OFR2 run on NbPt7 (Fm-3m) (remark: doubtful: it includes the strain energy of another functional's geometry) finished: E_form = -0.30 eV/atom
rSCAN run on GaMn₂NPd (P4/mmm, no. 123) (remark: not the ground state; doubtful: it relaxed to a cell whose proportions differ from the given one's by over 8%) finished: E_form = -0.30 eV/atom
r2SCAN+rVV10 run on dry ice (CO₂) finished: E_form = -1.41 eV/atom
r2SCAN run on BeMnTe2 (I-42d) (remark: not the ground state) finished: E_form = -0.49 eV/atom